{"compound": "Lu2CdSe4", "space_group": "Fd-3m", "method": "DFT-PBEsol", "conduction-band effective mass [m_0]": 0.14}
{"compound": "Sc2Ge2Se5", "space_group": "P-3m1", "method": "DFT-HSE06", "theoretical Eg (direct) [eV]": 1.181}
{"compound": "ZnMn", "space_group": "Pm-3m", "method": "WC", "net magnetization [μB/atom]": 1.39}
{"compound": "CrMo2N3", "space_group": "Cmc2_1", "method": "DFT-PBEsol", "mean density of states in a window of roughly ±0.4 eV centred on EF [states/eV per atom]": 0.625}
{"compound": "zinc-blende SiC", "method": "rVV10", "relative energy vs. the P-6m2 polymorph [meV atom⁻¹]": -1904}
{"compound": "Sc3AlN4", "space_group": "Cmmm", "system": "-1% uniaxial strain along [001]", "method": "DFT-HSE06", "theoretical Eg (direct) [eV]": 1.271}
{"compound": "TiCo2Ta", "space_group": "P4/mmm", "method": "DFT-PBEsol", "remark": "not the ground state", "mean density of states in a window of roughly ±0.2 eV centred on EF [states/eV per atom]": 1.375, "mean Fermi speed [10⁵ m/s]": 2.904, "electron spin polarization in an energy window around EF [%]": -3.04, "largest local magnetic moment (spin contribution) [μ_B]": 0.753}
{"compound": "In4Si3O12", "space_group": "I-43d", "method": "DFT-PBE", "conduction-band effective mass [m_0]": 0.28}
{"compound": "La3TiAl2O9", "space_group": "Cmmm", "system": "-0.8% biaxial strain in the (001) plane", "method": "DFT-r2SCAN", "a-axis length [Å]": 5.365, "unit cell dimension b [Å]": 16.14, "unit-cell edge length c [Å]": 3.889, "mass density [g cm⁻³]": 6.535, "mean nearest-neighbor separation [Å]": 2.033, "shortest Ti nearest-neighbour distance [Å]": 1.944}
{"compound": "Ti2SrSnO6", "space_group": "P4mm", "method": "DFT-PBE", "remark": "doubtful", "hole eff. mass (directional harmonic avg.) [m_0]": 0.751}
{"compound": "Mg2AsBr", "space_group": "R3m", "method": "r2SCAN+rVV10", "theoretical band-gap energy [eV]": 0.46}
{"compound": "PtIrTi2Si4", "space_group": "Pm", "method": "r2SCAN+rVV10", "mean density of states in a window of roughly ±0.2 eV centred on EF [states/eV per atom]": 0.414}
{"compound": "MoTiC2", "space_group": "R-3m", "method": "r2SCAN+rVV10", "mean density of states in a window of roughly ±0.2 eV centred on EF [states/eV per atom]": 0.305, "mean Fermi speed [10⁵ m/s]": 5.611}
{"compound": "ScInGa2O6", "space_group": "R3", "method": "DFT-PBE", "remark": "doubtful: it includes the strain energy of another functional's geometry", "enthalpy of formation [eV atom⁻¹]": -2.13}
{"compound": "PbBi2NiO6", "space_group": "R3", "method": "MACE-MPA-0 (machine-learned potential)", "volume per atom [Å3/atom]": 14.2}
{"compound": "NbTi2HfSi4", "space_group": "Pmmm", "system": "(001) biaxial strain, ε = -2.4%", "method": "DFT-r2SCAN", "volume per atom [Å3/atom]": 15.2}
{"compound": "Zr2PbSrO6", "space_group": "Pmm2", "system": "at p = 2.5 GPa", "method": "DFT-PBE", "theoretical band-gap energy [eV]": 3.36}
{"compound": "Cr2O3", "space_group": "R-3c", "method": "DFT-r2SCAN", "conduction-band effective mass [m_0]": 2.52}
{"compound": "GeSi3O8", "space_group": "C2", "system": "-0.8% uniaxial strain along [010]", "method": "rigid-ion Morse (force field)", "E(ε) − E(0) [meV atom⁻¹]": 0.118, "longitudinal stress in uniaxial tension (+) or compression (−) [GPa]": -0.316}
{"compound": "Pd5CoFe6", "space_group": "P4/mmm", "method": "DFT-PBEsol", "remark": "doubtful", "mean density of states in a window of roughly ±0.4 eV centred on EF [states/eV per atom]": 0.773}
{"compound": "α-SnO", "system": "ε = +2.4% along [001], all other strain components zero", "method": "PBE+D3(BJ)", "E(ε) − E(0) [meV atom⁻¹]": 0.745, "longitudinal stress in uniaxial tension (+) or compression (−) [GPa]": 0.872}
{"compound": "HgZnS2", "space_group": "R3m", "method": "DFT-PBE", "elastic tensor component C33 [GPa]": 110.7, "elastic tensor component C44 [GPa]": 19.91, "Poisson's ratio νH in the Hill approximation": 0.335, "polycrystalline P-wave velocity [km s⁻¹]": 3.855, "polycrystalline transverse sound velocity [km s⁻¹]": 1.920, "Debye temperature from elastic wave velocities [K]": 224.3}
{"compound": "Sn2CdMgO6", "space_group": "R3", "system": "(0001) biaxial strain, ε = +3%", "method": "DFT-PBE", "a-axis length [Å]": 5.619, "unit-cell edge length c [Å]": 14.30, "mass density [g cm⁻³]": 5.988, "mean nearest-neighbor separation [Å]": 2.127, "shortest O nearest-neighbour distance [Å]": 2.104, "longest O bond length in the first coordination shell [Å]": 2.266}
{"compound": "AlFe2Mo", "space_group": "Fm-3m", "method": "PET-OMat-S (machine-learned potential)", "remark": "not the ground state", "lowest zone-centre optic mode frequency (negative when imaginary) [cm-1]": 176.9}
{"compound": "Sr4Cl5F3", "space_group": "P-43m", "system": "lattice parameters set to Ca4Cl5F3 values", "method": "DFT-r2SCAN", "theoretical Eg (direct) [eV]": 6.225}
{"compound": "CrWO4", "space_group": "P-42_1m", "system": "+3% (110) biaxial strain, out-of-plane dimension fixed", "method": "DFT-r2SCAN", "largest local magnetic moment (spin contribution) [μ_B]": 2.428}
{"compound": "filled skutterudite Fe4CeP12", "method": "RPBE", "theoretical Eg (direct) [eV]": 0.469, "observed": "band gap 0.1 eV (filled skutterudite, NMR)"}
{"compound": "ZnMgP2C2", "space_group": "Pmm2", "method": "PET-OMAD-S (machine-learned potential)", "volume per atom [Å3/atom]": 16.5}
{"compound": "NbTaTiC3", "space_group": "P-3m1", "system": "ordering with P-3m1 symmetry, 33% of pairs unlike", "method": "DFT-PBEsol", "enthalpy of formation [eV atom⁻¹]": -0.77}
{"compound": "Li6O2ClBr", "space_group": "P4/mmm", "system": "+3.6% uniaxial strain along [001], other dimensions held", "method": "DFT-PBE", "remark": "without LO-TO splitting", "highest phonon wavenumber at q = 0 (without LO–TO splitting) [cm-1]": 526}
{"compound": "PtFeMn", "space_group": "P3m1", "method": "DFT (LDA)", "enthalpy of formation [eV atom⁻¹]": 0.01}
{"compound": "BaNa4CS", "space_group": "P-6m2", "method": "optB88-vdW", "mean density of states in a window of roughly ±0.2 eV centred on EF [states/eV per atom]": 0.316}